Simulation summary

Zr (zirconium) (P63/mmc, #194), interstitial N, most stable position, N coordination: 6 Zr, N source: N2(g) by RPBE on rescaled r2SCAN geometries (remark: the same calculation in r2SCAN missed its lab check on heats of solution) → energy of solution ΔE_sol (ZPE not included) -3.34 eV, energy of dissolution (r2SCAN ZPVE included) -3.32 eV
the reaction CCHCCHO* + O* → CCHCCO* + OH* on Ru(10-11) by RPBE//rev-vdW-DF2 (remark: not checked against measurements) → surface reaction energy ΔE, each adsorbate in its own cell 0.43 eV
Al-covered Mo(110) surface (atomic Al adlayer), 1.12 nm² of surface per periodic cell by rev-vdW-DF2 → work function at a coverage of 14.3 per nm² 4.59 eV, average Bader charge per adsorbate at a coverage of 14.3 nm⁻² 0.20 e
bare Co(0001) versus amorphous SiO2 with 4.1 OH per nm², initial uptake of (ethylcyclopentadienyl)(pyrrolyl)ruthenium with no inhibitor, precursor at 10 Pa by transition-state theory on optB88-vdW//r2SCAN+rVV10 (no better than guessing on published processes) (remark: r2SCAN+rVV10 missed its lab check on sticking probabilities; first steps on ideal surfaces, not a film's selectivity; one patch of a glass that a learned potential made; the slab has a lower form; this approach missed its lab check on selectivity; uptake on Co(0001) may be too high; uptake on SiO2 is rough) → log10 of the Co(0001)/SiO2 uptake rate ratio at 150 °C 0.0, log10 of the Co(0001)/SiO2 uptake rate ratio at 350 °C 2.1
Hf0.5Zr0.5O2:Gd (Pca2₁, 6.25% cation-site substitution, 1.56% of O sites vacant for charge balance), zero stress, one Hf15Zr15Gd2O63 SQS supercell, coherent switching path through the t-phase by r2SCAN+rVV10 (remark: the tetragonal structure is distorted; 4f levels left out) → saddle-point volume per cation site 33.95 Å^3, calculated band-gap energy (at the transition state) 4.15 eV
a 5-layer stack of MoS2 in AbA BcB AbA BcB CbC stacking, sites lettered from the bottom, anions in capitals by HSE06 on r2SCAN+rVV10 geometries (remark: not checked against measurements) → site-averaged electrostatic potential difference φ_2 − φ_1 (layers indexed bottom to top) -42.4 mV, site-averaged electrostatic potential difference φ_3 − φ_2 (layers indexed bottom to top) 50.2 mV, site-averaged electrostatic potential difference φ_4 − φ_3 (layers indexed bottom to top) -51.4 mV, site-averaged electrostatic potential difference φ_5 − φ_4 (layers indexed bottom to top) -7.5 mV
gas-phase reaction ScCl2(NCO) → ScCl2 + NCO by a collision-limit estimate on CCSD(T)//PBE0-D3(BJ) (remark: not checked against measurements) → upper bound on log10(k∞/s⁻¹) at 200 °C -38.3, upper bound on log10(k∞/s⁻¹) at 300 °C -28.4, upper bound on log10(k∞/s⁻¹) at 400 °C -21.5
crystalline Si3Ge (P-4m2) with 7.5×10²⁰ cm⁻³ of B impurities at 6.25% Ge-site occupancy, ordered alloy, neutral dopants in a periodic supercell, undoped r2SCAN lattice parameters, without SOC by LAK on r2SCAN geometries (remark: not checked against measurements) → zone-folding-corrected Fermi velocity ratio v_F(doped)/v_F(undoped band) 0.99, spectral weight retained by the unfolded band at E_F 98 %, relative B weight in the band's Fermi-surface states 1.9 %, site-projected band weight at the Fermi surface (replaced atom, before doping) 2.1 %
clean (100) surface of TiN, surface N atom (bonded to 5 Ti, and to Si of the adsorbate; level with the adsorbate-free surface's top heavy atom; one of 2 alike) beside reacted trisilylamine (rearranged), coverage = 0.86/nm2 by r2SCAN+rVV10 (remark: other products may be lower) → shortest N–Ti bond length 2.11 angstrom, length of the longest nitrogen–titanium bond 2.22 angstrom, surface–adsorbate N–Si bond length 1.89 angstrom
wurtzite gallium(III) nitride, As at the Ga position, atoms exchanged with reservoirs of the pure elements by r2SCAN with HSE06 band edges (remark: not checked against measurements) → ΔH_f (E_F = E_VBM + E_g/2) 2.42 eV, stable charge state q at midgap E_F 2 e
C2H6* dissociation to 2 CH3* on the Al termination of Al3Ta(110) by harmonic transition-state theory on rev-vdW-DF2 (remark: this method missed its lab check on barriers) → log10 of the forward rate coefficient in s⁻¹ at 200 °C -14.6, log10 of the forward rate coefficient in s⁻¹ at 300 °C -10.0, log10 of the forward rate coefficient in s⁻¹ at 400 °C -6.8, log10 of the reverse rate coefficient in s⁻¹ per surface site at 300 °C, for unit coverages of the reacting species -9.8, log10 of the reactive sticking coefficient at 300 °C -22.2
Hf-substituted wurtzite AlN (cation-site fraction 6.25%) with compensating cation vacancies (cation-site fraction 2.08%), (0001) thin film under +3% biaxial strain, one quasirandom Al44Hf3N48 supercell by DFT-LDA (remark: not checked against measurements) → lattice constant a 3.216 angstrom, c-axis length 4.835 angstrom
amorphous In-Ga-Zn oxide (In:Ga:Zn = 1:1:2), Zn atom (neighbours O at 1.94, 1.97, 1.99 and 2.08 Å; nearest metal Ga at 2.77 Å; 3.69 Å from the defect) at an O vacancy (charge +1; the missing O was bonded to 2 In and 1 Ga; nearest metals Ga at 1.8 Å, In at 2.2 Å, In at 2.2 Å, Ga at 3.3 Å and Ga at 3.5 Å) by r2SCAN meta-GGA (remark: not checked against measurements; a learned potential made the glass; it may ionize in a larger cell; the isotropic part lacks core polarization; this form is never the stable one in HSE06) → ⁶⁷Zn isotropic hyperfine parameter A_iso 22.5 MHz, smallest-magnitude principal value of the ⁶⁷Zn hyperfine tensor 21.8 MHz, principal value of A(⁶⁷Zn) with the second-largest magnitude 22.5 MHz, ⁶⁷Zn hyperfine coupling A_zz (largest-magnitude principal value) 23.2 MHz
T-phase (P4mm) PbTiO3 (001) layer between two grounded Cr (001) contacts, 17 cation-containing layers, TiO2 facing the electrodes, body-centred cubic Cr strained into registry with the film, atomically abrupt, monodomain by PBEsol on r2SCAN+rVV10 geometries (remark: the same calculation in HSE06 missed its lab check; carriers spilled into the film in r2SCAN+rVV10, so barriers and fields reflect a pinned band edge, not the interface) → conduction-band offset from the electrode Fermi level (P away from the interface) 0.16 eV, electron injection barrier at the electrode to which the polarization points -0.29 eV, p-type Schottky barrier with polarisation pointing away from the interface 1.49 eV, E_F − E_V at the interface that the polarisation points towards 1.94 eV
O-site N dopant in amorphous InGaZnO (In/Ga/Zn = 3/1/1), where the removed O had bonds to Ga (1.86 Å), Zn (2.06 Å) and In (2.34 and 2.48 Å) by HSE06 (relaxed in HSE06) (remark: a learned potential made the glass; not checked against measurements, and a related check on crystals missed; one site in one model) → V_O filling energy per ½N2 (charge 0 vacant, -1 occupied, ε_F at the CBM, negative if energy is released) 0.67 eV, V_O filling energy per ½N2 (charge +2 vacant, -1 occupied, ε_F at the CBM, negative if energy is released) 2.34 eV
the reaction CH2OH* → CHOH* + H* on Si-terminated CoSi2(111) by harmonic transition-state theory on RPBE//rev-vdW-DF2 → log10 of the forward rate coefficient in s⁻¹ at 200 °C 7.8, log10 of the forward rate coefficient in s⁻¹ at 300 °C 8.7, log10 of the forward rate coefficient in s⁻¹ at 400 °C 9.2, log10 of the reverse rate coefficient in s⁻¹ per surface site at 300 °C, for unit coverages of the reacting species 9.6
hydroxylated wurtzite ZnO(0001), with 5.6 bridging OH per nm², Cl atom (in Cl3Zr; bonded to Zr) of the adsorbed product of the step O-H* + ZrCl4 → O-ZrCl3* + HCl, coverage 0.92 per nm² by r2SCAN on r2SCAN+rVV10 geometries (remark: the slab has an unscreened polarization field; the product may have lower forms) → ground-state q_Bader(Cl) -0.67 e, Bader charge of Cl with the core hole (hole charge included) 0.08 e, extra electrons in the adsorbate's Bader volumes with the core hole relative to the ground state (overestimate of charge transfer) 0.27
amorphous SiO2 bearing 4.1 OH groups per square nanometer, F atom (bonded to Si of the surface) of reacted WF6 (split into F5W (on O) and F (on Si)), coverage = 0.69/nm2 by r2SCAN+rVV10 (remark: one small patch, and a learned potential made the glass; the surface is metastable, as it has a lower form; other products may be lower) → bond length between adsorbate F and surface Si 1.59 angstrom, height h above the top non-H atom of the adsorbate-free slab -2.4 angstrom
a-InGaZnO4 obtained at a quenching rate of 3 K ps⁻¹, O atom (bonded to 1 In, 1 Ga and 2 Zn; 3.79 Å from the defect) at an O vacancy (charge +2; the missing O was bonded to 1 In, 1 Ga and 2 Zn; nearest metals Zn at 2.1 Å, Zn at 2.3 Å, In at 2.5 Å, Zn at 3.0 Å and Ga at 3.1 Å) by r2SCAN meta-GGA (remark: not checked against measurements; a learned potential made the glass; includes a lasting rearrangement of the glass; without the cell's charged background, about 0.2 eV higher per unit of positive charge; with the core hole its sign may differ) → initial-state O 1s binding energy relative to the average for oxygen in the defect-free film 0.11 eV, initial-state O 1s core-level binding energy shift relative to the same atom in the defect-free structure -0.35 eV
vapor-phase elimination of atomic O from ClO3F to give ClO2F by PBE0-D3(BJ)//ωB97X-D3(BJ) (remark: not checked against measurements) → dissociation energy at 0 K 2.23 eV
Ru2Si (Pnma, #62), free-standing [001] nanowire (d = 0.45 nm), 9 atoms/cell, cell formula Ru6Si3 by r2SCAN meta-GGA → bond deficit of the ideal cut normalised to the bulk bond count (r_cut = 2.94 Å) 56 %, ratio of undercoordinated to total atoms N_uc/N_tot for the ideal bulk truncation 100 %
gas-phase silylation Ru(dmpd)2 + SiH4 → Ru(SiH3)(dmpd) + Hdmpd, Hdmpd: 2,4-dimethyl-1,3-pentadiene, dmpd: 2,4-dimethylpentadienyl by PW6B95-D3(BJ)//ωB97X-D3(BJ) (remark: not checked against measurements) → 298 K reaction enthalpy 187.6 kJ mol⁻¹
amorphous Si3N4 with 4.3×10¹⁴ cm⁻² NH2 and 4.3×10¹⁴ cm⁻² NH, reaction [C6H5S]* + MoCl5 → Cl* + [C6H5S]MoCl4 at a full inhibitor layer of benzenethiol (bound by PhSH + NH2* → C6H5S* + NH3; 3.4 per nm²), less one molecule per cell,, cell footprint 1.16 nm² by HSE06-D3(BJ)//r2SCAN+rVV10 (remark: not checked against measurements; its edge-sharing tetrahedra may be unusually reactive; one patch of a glass that a learned potential made; the slab has a lower form) → reaction energy to the fully separated products, referenced to the separated reactants 0.10 eV
CaSi (calcium monosilicide) (Cmcm, #63), Si vacancy by RPBE + transition-state theory with r2SCAN vibrations (remark: the same calculation in r2SCAN missed its lab check on diffusion in compounds; a lower path may exist) → log10 D_d ∥ b (defect diffusivity in cm²/s, T = 300 °C) -26.7
Ti-substituted Pca2₁ Hf0.5Zr0.5O2, 12.5% of cation sites, zero stress, single Hf14Zr14Ti4O64 SQS, homogeneous polarization switching via Pbcm, O ions crossing the cation planes by r2SCAN+rVV10 → saddle-point volume per cation site 32.15 Å^3, calculated band-gap energy (at the transition state) 3.45 eV
Si2CN4 (Aea2), interstitial Al by r2SCAN meta-GGA (remark: the spin is unsure; a lower state may be missing) → number of singly occupied orbitals in the +3 charge state 0.0, number of singly occupied orbitals in the +1 charge state 0.0, number of singly occupied orbitals in the 0 charge state 1, number of singly occupied orbitals in the -1 charge state 0.0, number of singly occupied orbitals in the -3 charge state 0.0, number of singly occupied orbitals in the -4 charge state 1
a-In-Zn-O (cation ratio In:Zn = 1:5), In atom (neighbours O at 2.16, 2.16, 2.19, 2.22, 2.24 and 2.31 Å; nearest metal Zn at 3.06 Å; 3.88 Å from the defect) at interstitial H (charge 0; as H on metal; nearest metals Zn at 1.7 Å, Zn at 1.7 Å, In at 2.8 Å, Zn at 3.0 Å and In at 3.0 Å) by HSE06 on r2SCAN geometries (remark: a learned potential made the glass; the structure isn't a minimum in HSE06; this method's Ga and In couplings were 30 to 70% too small in two measured radicals; the isotropic part lacks core polarization; this form is never the stable one in HSE06) → isotropic hyperfine parameter a for In-115 -58.4 MHz, smallest-magnitude eigenvalue of the In-115 hyperfine matrix -56.5 MHz, ¹¹⁵In A-tensor principal value (middle by absolute value) -57.3 MHz, ¹¹⁵In HFCC (largest-magnitude principal component) -61.4 MHz
amorphous In-Ga-Zn oxide (In:Ga:Zn = 10:1:1), O atom (bonded to 3 In; to 3 In and 1 Ga without the defect; 2.30 Å from the defect) at interstitial H (charge -1; as a hydroxyl; nearest metals In at 2.6 Å, Ga at 2.7 Å, In at 2.7 Å, In at 2.7 Å and In at 2.8 Å) by HSE06 on r2SCAN geometries (remark: such values missed their lab check; a learned potential made the glass; it may ionize in a larger cell; metals trap two of the electrons, and in HSE06 such forms are almost never as stable as charge +1) → C_Q (e²qQ/h) of ¹⁷O 4.68 MHz
gaseous TiO(OH), name: hydroxooxotitanium by ωB97X-D3(BJ) → distance from the Ti centre to the nearest ligand O atom 1.627 angstrom, longest center-to-ligand Ti–O distance 1.878 angstrom, O–Ti–O valence angle 136 °
OH-covered Cu2O(100) (5.6 bridging OH per nm²), a model for native Cu oxide, (cyclopentadienyl)tris(dimethylamido)hafnium adsorbed, 1.43 nm² periodic slab, gas held at 10 Pa by transition-state theory on optB88-vdW//r2SCAN+rVV10 (remark: not checked against measurements) → log10 of the equilibrium fractional coverage by the intact molecule at 250 °C, ignoring reactions -4.2
β-gallium(III) oxide, As at the Ga position, neutral defects on octahedrally coordinated Ga sites at 1×10²⁰ cm⁻³ by PBEsol (partly with r2SCAN force constants) + T-matrix and Boltzmann transport (remark: the same calculation in r2SCAN missed its lab check; the longest shear waves are probably too slow) → average phonon-defect scattering rate at 1 THz 0.20 ns⁻¹
CNH2(ads) on RuAl(100) with Al termination by r2SCAN+rVV10//rev-vdW-DF2 (remark: the same calculation in rev-vdW-DF2 missed its lab check) → reaction energy to form it from the gases CH4, NH3 and H2 2.57 eV